Computed values

We ran r2SCAN+rVV10 on an F atom (bonded to Si of the surface; one of 2 alike) of reacted SF6 (split into F4S (with no bond to the surface) and 2 × F (on Si)) on hydrogen-passivated Si(100)-2×1 surface with a single H on every dimer atom (coverage = 0.85/nm2) (remark: other products may be lower) and found that its distance from adsorbate F to the bonded surface Si atom is 1.60 Å and its height above the topmost non-hydrogen atom of the adsorbate-free surface is 1.2 Å.

When an F atom (bonded to Si of the surface; 0.6 Å below the adsorbate-free surface's top heavy atom) of reacted F2 (split into 2 × F (on Si)) on dried amorphous SiO₂ substrate with exposed, strained silicon sites and 1.4 × 10¹⁴ free OH groups per cm² (coverage = 0.69/nm2) is calculated with r2SCAN+rVV10 (remark: one small patch, and a learned potential made the glass; the surface is metastable, as it has a lower form; other products may be lower), the distance from adsorbate F to the bonded surface Si atom is 1.57 Å.

When an F atom (bonded to Si of the surface; accepting an H bond from N) of reacted XeF2 (split into Xe (with no bond to the surface), F (with no bond to the surface) and F (on Si)) on NH₂/NH-terminated β-Si₃N₄(0001) with 6.0 NH₂ nm⁻² and 6.0 NH nm⁻² (coverage = 0.67/nm2) is calculated with r2SCAN+rVV10 (remark: other products may be lower), the distance from adsorbate F to the bonded surface Si atom is 1.64 Å, the d(H···A) of the H-bond accepted from N is 2.00 Å and the height above the topmost non-hydrogen atom of the adsorbate-free surface is 0.0 Å.

When an F atom (in F3Si; bonded to Si; one of 2 alike) of reacted SiF4 (split into F3Si (on Al, F and O) and F (on Al)) on non-crystalline Al₂O₃ carrying 7.2 fluorine atoms per nm² of surface (coverage = 0.90/nm2) is calculated with r2SCAN+rVV10 (remark: one small patch, and a learned potential made the glass; the surface is metastable, as it has a lower form; other products may be lower), the interatomic distance between bonded F and Si atoms is 1.56 Å and the height above the topmost non-hydrogen atom of the adsorbate-free surface is 0.5 Å.

When F on O's site in HfSiO4 (I41/amd) (charge +1, Cs symmetry) is calculated with r2SCAN, the F–Si bond length at the defect is 1.676 Å and the net μ_spin is 0 μ_B.

When an F atom (bonded to Si of the surface) of reacted hexafluorobutadiene (split into C4F5 (on Co and Si) and F (on Si)) on CoSi₂(111) (bare, Si-Co-Si termination) (coverage = 0.91/nm2) is calculated with r2SCAN+rVV10 (remark: other products may be lower), the distance from adsorbate F to the bonded surface Si atom is 1.60 Å and the height above the topmost non-hydrogen atom of the adsorbate-free surface is 1.6 Å.

When the fluorine–phosphorus complex (F_C–P_Si) in 4H-silicon carbide (P6₃mc) (4H, q = 0, C1 defect symmetry) is calculated with HSE06 at r2SCAN's lattice, the defect bond length d_F-Si (shortest) is 1.598 Å and the mean separation of the defect's phosphorus atom from 3 neighbouring carbon atoms is 1.854 Å.